DFT results

At the PBE+D3(BJ) level, W2S3Te in Imm2 (+2.4% biaxial strain in the (010) plane) shows a lattice constant a of 3.313 Å, a lattice constant b of 25.59 Å, a lattice constant c of 5.694 Å, a density of 8.138 g/cm³, a mean distance to the nearest neighbour of 2.474 Å and a shortest distance from W to its first shell of neighbours of 2.406 Å. At the GGA-PBEsol level, Li2NbSbO6 in R3 shows a volume of 11.2 Å³/atom.